Calculated properties

Calculations on W3S2Se4 (P3m1, no. 156) (+1.5% [11-20] uniaxial strain, lateral dimensions fixed) with rev-vdW-DF2 yield an effective mass of electrons of 0.43 m_0.